First-principles data

According to r2SCAN, CrMoRu6 [No. 187] has a volume of 14 Å³/atom.
According to MN15-L, IrPb [No. 63] has a reflectance at 589 nm of 59.02 %, a refractive index at 589 nm of 2.659, an extinction coefficient at 589 nm of 3.545, a refractive index at 193 nm of 1.232 and an extinction coefficient at 193 nm of 2.146.